| Formula | Space group | System | Functional | Remark | Result |
|---|---|---|---|---|---|
| ordered In0.2Ga0.8P | R3m, #160 | - | GGA-PBEsol | - | hole effective mass mh* harmonically averaged over directions 0.250 mₑ |
| ZrNBr | Pmmn | sheet, 1 layer | DFT-LDA | - | hole effective mass mh* harmonically averaged over directions 0.474 mₑ |
| 3R-molybdenum(IV) selenide | - | two-dimensional (2D) nanosheet, 1 layer | DFT-LDA | - | hole effective mass mh* harmonically averaged over directions 0.662 mₑ |
| Al3In2Y3N8 | Cm, #8 | - | GGA-PBE | - | hole effective mass mh* harmonically averaged over directions 0.656 mₑ |
| Sb2SeTe2 | Pm, #6 | two-dimensional (2D) nanosheet, 2 layers | PBE+D3(BJ) | doubtful | hole effective mass mh* harmonically averaged over directions 0.226 mₑ |
| berndtite (stannic sulfide) | P-3m1, #164 | two-dimensional (2D) nanosheet, 2 layers | revPBE+D3(BJ) | doubtful: differences from other cells or methods may come from unequal k-meshes, smearings or other settings | hole effective mass mh* harmonically averaged over directions 1.074 mₑ |
| PbSiCS | R3m, #160 | two-dimensional (2D) nanosheet, 2 layers | r²SCAN | - | hole effective mass mh* harmonically averaged over directions 0.461 mₑ |
| In6Se5S | Cm, #8 | - | PBE+D3(BJ) | - | hole effective mass mh* harmonically averaged over directions 0.129 mₑ |
| Ge4SSe3 | Pmc21 | - | optB88-vdW | - | hole effective mass mh* harmonically averaged over directions 0.372 mₑ |
| In2AlSrLiP4 | P-42m, #111 | - | GGA-PBE | doubtful | hole effective mass mh* harmonically averaged over directions 0.957 mₑ |
| ordered YSc0.5In0.5GaN3 | Cm, #8 | - | GGA-PBEsol | - | hole effective mass mh* harmonically averaged over directions 0.622 mₑ |
| ordered Ga0.375Al0.625Sb0.25As0.75 | Cm, #8 | - | PBE+D3 | - | hole effective mass mh* harmonically averaged over directions 0.155 mₑ |
| InGa5P3As3 | P31m | - | GGA-PBE | - | hole effective mass mh* harmonically averaged over directions 0.110 mₑ; Hill shear modulus 40.92 GPa; VRH-averaged elastic modulus E 101.5 GPa; highest Γ-point phonon frequency of the simulation cell 332.1 1/cm; enthalpy of mixing ΔH_mix from the P3m1 end members In2PAs and Ga2PAs 15.72 meV/atom; Poisson's ratio from the Hill-averaged bulk and shear moduli 0.240 |
| In2AlGaS6 | R3 | - | GGA-PBE | - | hole effective mass mh* harmonically averaged over directions 0.650 mₑ |
| alpha-germanium(II) sulfide | - | two-dimensional (2D) nanosheet, 3 layers | DFT-LDA | doubtful | hole effective mass mh* harmonically averaged over directions 2.115 mₑ |
| Cs2CaHgF6 | Fm-3m | - | GGA-PBE | - | hole effective mass mh* harmonically averaged over directions 1.716 mₑ; Hill shear modulus 18.75 GPa; VRH-averaged elastic modulus E 49.83 GPa; highest Γ-point phonon frequency of the simulation cell 427.5 1/cm; enthalpy of mixing ΔH_mix from the Pm-3m end members CsHgF3 and CsCaF3 1.873 meV/atom |